crystal	space group	system	functional	remark	E_surf [J/m^2]
ordered Hf0.125Ti0.875O2(012) surface	P1	-	r2SCAN	-	1.04
SrCu2O4	I41/a	(211) surface	r2SCAN	-	1.26
GdPt5Sb (gadolinium platinum antimonide)	R-3	(10-14) slab	r2SCAN	perhaps lowered by a distortion	1.40
BaSrAuGe3	Fmmm	(111) surface	r2SCAN	-	0.62
RhSnS	Pbca	(101) surface	r2SCAN	-	1.15
Ta2V3Si3 (tantalum vanadium silicide)	I4cm	(101) slab	r2SCAN	-	2.81
titanium(IV) carbonate(100) surface	Pa-3	-	r2SCAN	-	0.69
trinickel boride(010) surface	Pnma	spin polarization neglected	r2SCAN	-	2.66
As3Se4(0001) surface	R-3m	-	r2SCAN+rVV10	-	0.17
Na-Au-In compound NaAu4In2	I4/mmm	(112) slab	r2SCAN	-	0.52
Ca-Pd-Cu compound CaPdCu	Pnma	(101) slab	r2SCAN	-	0.86
CuInSnS4 (copper indium tin sulfide)	Imma	(103) slab	r2SCAN+rVV10	-	0.69
inverse spinel nickel(II) aluminate(001) surface	Imma	-	r2SCAN	may be polar	1.93
Sc-Ag-Al compound Sc16AgAl47	I4/mmm	(213) slab	r2SCAN	-	1.57
CsBaI3 (cesium barium iodide)	Pnma	(110) slab	r2SCAN+rVV10	-	0.26
GeSb3Se6(11-20) surface	R3	-	r2SCAN	-	0.17
Rh16Pt7Ge (rhodium platinum germanide)	Cm	(11-2) slab	r2SCAN	-	2.31
Rb2NiO2 (rubidium nickel oxide)	I4/mmm	(001) slab	r2SCAN	-	0.21
La-Ag-Bi compound LaAg2Bi2	P4/nmm	(113) slab	r2SCAN+rVV10	-	0.55
Ag16Cu8RhO4(PO4)7(111) surface	P1	-	r2SCAN	perhaps lowered by a distortion	0.54
SmBi3O6	Ia-3	(110) surface	r2SCAN	-	0.41
Ga7MoSi8O28	P1	(-111) surface	r2SCAN	may be polar	1.20
Ca-Ac-Al compound CaAcAl	P63/mmc	(11-20) slab	r2SCAN	-	0.83
Hf2Ge (hafnium germanide)	P-62m	(11-21) slab	r2SCAN	-	1.95